Task: estimate the hybrid DFT (HSE06) result for Sr<sub>3</sub>ZnSn<sub>2</sub> (Pnma).
Answer: theoretical E<sub>gap</sub> 0.00 eV

Task: estimate the DFT (r2SCAN) result for silicon in an interstitial position in Hf<sub>11</sub>N<sub>12</sub> (P-1).
Answer: ΔV on adding one Si atom 0.5 Å3 and ΔM<sub>tot</sub> of the cell on adding one Si atom 0.00 μ_B

Q: What does DFT (r2SCAN) give for Mn<sub>2</sub>Co<sub>3</sub>Si (P6<sub>3</sub>/mmc)?
A: The maximum local magnetic moment is 3.73 μ_B, the μ<sub>0M</sub> is 1.99 T, the absolute value of the spin polarization at E<sub>F</sub> is 48 % and the ferromagnetic stabilization energy relative to the lowest competing magnetic order is 53.1 meV per magnetic atom.

Task: estimate the r²SCAN+D4 result for ZrWMoO<sub>8</sub> (P3m1).
Answer: volume per atom 16.1 Å³ per atom

Q: What does a hydrogen-like model (on r²SCAN's band mass) give for substitutional tungsten on the yttrium site in Y<sub>5</sub>ScN<sub>6</sub> (C2/m) (remark: a hydrogen-like estimate)?
A: The donor ionisation energy E<sub>C</sub> − E<sub>D</sub> calculated with HSE06 is 0.00 eV and the HSE06 ionization energy of the deepest defect level, measured from the nearer band edge is 0.01 eV.

Q: What does r²SCAN+rVV10 give for the (101) surface of Sr4Sn2Se9 (Pbam)?
A: The specific surface energy is 0.63 J/m2.

Task: estimate the DFT (r2SCAN) result for a neutral Ta vacancy in BiTa3O9 (P21/m).
Answer: change in total cell magnetization due to one vacancy 1 μ_B

Task: estimate the DFT (r2SCAN) result for the ZnIn<sub>2</sub>SiN<sub>4</sub> (112) surface (I-42m) (remark: may be polar).
Answer: specific surface energy 2.24 J/m2

Q: What does the study of adsorption in HSE06+D4 (starting from r²SCAN+rVV10's structures) give for the tetradymite Bi<sub>2</sub>Te<sub>2</sub>S (0001) surface (slab: large)?
A: The CO adsorption energy (HSE06+D4) is -0.10 eV.

Q: What does r²SCAN with the RPA's correction give for Mn3FeAl4 (I4/mmm)?
A: The mean formation energy of a set of vacancies (RPA-corrected) is 1.81 eV.

Task: estimate the DFT (r2SCAN) result for SrNiP (P-6m2).
Answer: formation enthalpy -0.95 eV/atom

Task: estimate the DFT (r2SCAN) result for pyrochlore Y<sub>2</sub>Hf<sub>2</sub>O<sub>7</sub> (Fd-3m).
Answer: theoretical E<sub>gap</sub> 3.76 eV